DFT-r2SCAN predicts that Ag2Cu3 [P4/nmm] has a density of electronic states g(E) within roughly 0.2 eV on either side of the Fermi level of 0.300 states/eV per atom.
r²SCAN+SOC predicts that the tetragonal Hf5MoRu4 (101) surface [P4/mmm, #123] (slab thickness = 9.5 Å) has a density of electronic states g(E) within roughly 0.2 eV on either side of the Fermi level of 0.544 states/eV per atom.
DFT-PBEsol gives the tetragonal BaAg2Ge2 (100) surface [I4/mmm, #139] (slab thickness = 4.6 Å) a density of electronic states g(E) within roughly 0.2 eV on either side of the Fermi level of 0.693 states/eV per atom.
r²SCAN+SOC predicts that Nb4W3 [R-3m] has a density of electronic states g(E) within roughly 0.2 eV on either side of the Fermi level of 0.789 states/eV per atom.
TM predicts that the orthorhombic LaSn (001) surface [Cmcm, #63] (slab thickness = 6.6 Å) has a density of electronic states g(E) within roughly 0.2 eV on either side of the Fermi level of 1.301 states/eV per atom.
DFT-PBEsol gives the orthorhombic Ta5Pt (010) surface [Cmmm, #65] (slab thickness = 13.5 Å) a density of electronic states g(E) within roughly 0.2 eV on either side of the Fermi level of 1.002 states/eV per atom.
DFT-HSE06 gives a (110) film of NiCu4 (about 8 Å thick ({210} on the underlying cubic axes), with Ru for the outermost Cu) a density of electronic states g(E) within roughly 0.2 eV on either side of the Fermi level of 0.360 states/eV per atom, a DOS spin polarization near EF of -26.83 % and a maximum site-projected spin moment of 2.100 μ_B.
optB86b-vdW predicts that the (110) surface of Hf3Te [I-4] (7.9 Å film) has a density of electronic states g(E) within roughly 0.2 eV on either side of the Fermi level of 0.908 states/eV per atom.